compound  system  theory  remark  result
F-terminated α-cristobalite SiO2(101) (4.9 F/nm²)  surface Si atom (bonded to F and 3 O, and to N of the adsorbate; 1.2 Å below the adsorbate-free surface's top heavy atom) beside intact adsorbed SiMe2(NMe2)2, adsorbate coverage of 0.61 per nm²  r2SCAN ΔSCF on r2SCAN+rVV10 geometries  its lab check passed, but had no case like this  Si 2p3/2 BE (vs. E_vac of the adsorbate-free surface, one-point calibration to experiment) 109.44 eV; Si 2p3/2 core-level shift with respect to the substrate line -0.34 eV; initial-state component of the Si 2p3/2 binding energy shift with respect to the substrate line 0.01 eV; final-state relaxation term in BE(Si 2p3/2) − BE(substrate Si 2p3/2) -0.35 eV
Cl/Si(100)-(2×1) (1 ML, one Cl per dimer atom)  surface Si atom (bonded to 3 Si, and to C of the adsorbate; 1.9 Å below the adsorbate-free surface's top heavy atom) beside reacted ZnMe2 (split into CH3ClZn (with Cl from the slab, with no bond to the surface) and CH3 (on Si)), adsorbate coverage of 0.85 per nm²  r2SCAN ΔSCF on r2SCAN+rVV10 geometries  its lab check passed, but had no case like this; other products may be lower  Si 2p3/2 BE (vs. E_vac of the adsorbate-free surface, one-point calibration to experiment) 105.08 eV; Si 2p3/2 core-level shift with respect to the substrate line 0.16 eV; initial-state component of the Si 2p3/2 binding energy shift with respect to the substrate line -0.07 eV; final-state relaxation term in BE(Si 2p3/2) − BE(substrate Si 2p3/2) 0.23 eV
clean, dimerized Si0.5Ge0.5(100) with p(2x2) dimer buckling  surface Si atom (bonded to Si and 2 Ge, and to O of the adsorbate; 4.2 Å below the adsorbate-free surface's top heavy atom) beside reacted RuO4 (split into ORu (on Ge and Si), 2 × O (on Ge and Si) and O (on Si)), adsorbate coverage of 0.82 per nm²  r2SCAN ΔSCF on r2SCAN+rVV10 geometries  its lab check passed, but had no case like this; one random arrangement of the alloy; other products may be lower  Si 2p3/2 BE (vs. E_vac of the adsorbate-free surface, one-point calibration to experiment) 105.04 eV; Si 2p3/2 core-level shift with respect to the substrate line 0.83 eV; initial-state component of the Si 2p3/2 binding energy shift with respect to the substrate line 0.59 eV; final-state relaxation term in BE(Si 2p3/2) − BE(substrate Si 2p3/2) 0.24 eV
bare β-Si3N4(0001)  surface Si atom (bonded to 3 N, and to N of the adsorbate; 0.2 Å below the adsorbate-free surface's top heavy atom; one of 2 alike) beside reacted HfCp(NMe2)3 (split into C11H22HfN3 (on N and Si) and H (on N)), coverage 0.67 per nm²  r2SCAN ΔSCF on r2SCAN+rVV10 geometries  its lab check passed, but had no case like this; the surface is metastable, as it has a lower form; other products may be lower  Si 2p3/2 BE (vs. E_vac of the adsorbate-free surface, one-point calibration to experiment) 106.37 eV; Si 2p3/2 core-level shift with respect to the substrate line -0.44 eV; initial-state component of the Si 2p3/2 binding energy shift with respect to the substrate line -0.36 eV; final-state relaxation term in BE(Si 2p3/2) − BE(substrate Si 2p3/2) -0.08 eV
bare NiSi(010), in the setting Pnma, whose b is the shortest axis  surface Si atom (bonded to 4 Ni and Si, and to C and Ni of the adsorbate; level with the adsorbate-free surface's top heavy atom) beside intact adsorbed Ni(CO)4, coverage 0.89 per nm²  PBEsol ΔSCF on r2SCAN+rVV10 geometries  its lab check passed, but had no case like this; the thin slab distorts; the surface is metastable, as it has a lower form; partly dissociated, with a bond stretched by over 18%; at best metastable, as a reacted form is lower  Si 2p3/2 binding energy (referenced to the Fermi level, calibrated to one measured line) 99.95 eV; Si 2p3/2 core-level shift with respect to the substrate line 0.19 eV